DFT results

monoclinic SnPbGe4 [No. 8] by vdW-DF-cx (remark: doubtful: it includes the strain energy of another functional's geometry) -> mixing energy relative to SnGe2 and PbGe2 in the Imma structure 11.07 meV atom⁻¹